{"compound": "Si(100)-(2×1):H with one H per dimer atom", "system": "etch step (*Si)2(*SiH)CH + F2(g) → (*Si)2CHF + *SiHF (F2 breaking the C-Si dimer bond; C in place of the reacting Si atom), 1.18 nm² slab model", "method": "RPBE//r2SCAN+rVV10", "remark": "not checked against measurements", "relative energy of the product at the best site found (separated reactants as zero) [eV]": -5.65}